First-principles data

orthorhombic TlRbF2 (No. 38), 1 + 1 superlattice by HSE06+BSE -> Eb (lowest direct exciton) 0.756 eV, EX (lowest bright state) 3.226 eV, BSE refractive index at 589 nm 2.023